Computed values

Ni3RhGa4 (R3) was studied in DFT-r2SCAN, where its average volume per atom equals 13 Å³ per atom.